First-principles data

CdGeTe2 in I4/mcm, #140
functional: DFT-LDA
remark: doubtful: it includes the strain energy of another functional's geometry
energy of formation: 0.08 eV/atom

K3NaSe2O6 in P-3, #147
functional: MS2
energy of formation: -1.57 eV/atom

ordered ReSe1.5Te0.5 in P3m1, #156
functional: PBE+D3(BJ)
energy of formation: -0.01 eV/atom

RuCoNiSi6 in P3m1, #156
functional: GGA-PBE
energy of formation: -0.38 eV/atom

BaC2 in C2/c, #15
functional: GGA-PBE
energy of formation: -0.02 eV/atom
experiment: BaC2 (I4/mmm): formation enthalpy = -74.057 kJ/mol (298 K)

IrPtSi2 in Pmn21
functional: GGA-PBEsol
remark: doubtful: it includes the strain energy of another functional's geometry
energy of formation: -0.78 eV/atom

Ru6GeAs in R-3m, #166
functional: GGA-PBE
remark: doubtful: it includes the strain energy of another functional's geometry
energy of formation: 0.24 eV/atom

Hf4TiTa5Si6 in P3, #143
functional: PET-OMAD-S (machine-learned potential)
energy of formation: -0.71 eV/atom